Formula & Space group & Theory & Result \\
\hline
Mn4Co3 & I4/mmm & r2SCAN meta-GGA & mass density 7.90 g/cm3; energy relative to the most stable decomposition products 51 meV per atom; cohesive energy of the solid 4.02 eV per atom; DOS at EF 0.50 per eV per atom \\
chromium phosphate & Imma, no. 74 & r²SCAN+U & bulk modulus 121 GPa \\